First-principles data

MACE-MPA-0 (machine-learned potential) run on nickel thiophosphate (NiPS3) [C2/m, #12] (remark: doubtful: it includes the strain energy of another functional's geometry) finished: energy of formation = -0.19 eV/atom
DFT-PBE run on Ni4AgCuSn2 [R-3m], +0.8% uniaxial strain along [1-100] finished: volume = 14.2 Å³/atom
PET-OMat-S (machine-learned potential) run on YScN2 [Fd-3m, #227] finished: bulk modulus = 170 GPa
PBE0 run on In2PN [P-4m2] finished: calculated smallest direct gap = 0.638 eV
DFT-PBEsol run on ordered Ta0.5Nb0.5C [P4/mmm, #123] finished: bulk modulus = 334 GPa
DFT (LDA) run on Pb7Bi4Se13 [C2/m, #12], -0.5% uniaxial strain along [100] finished: mean electron mass = 0.12 m_e
PW91 run on ZnCu [P4mm, #99], on the lattice of MgCu finished: calculated band gap = 0.00 eV; vs lab value: unstrained ZnCu (Pm-3m): band gap 0 eV (metallic, no gap)
DFT (LDA) run on InAlO3 [R3c, #161], +1% biaxial strain in the (10-10) plane, other dimensions held (remark: doubtful) finished: hole mass (harmonic mean over directions) = 2.481 m_e